DFT-HSE06 gives the (1 1 0) facet of monoclinic Mg2V2O7 [C2/m] (5.0 Å film) an E_vac − E_CBM of 4.06 eV.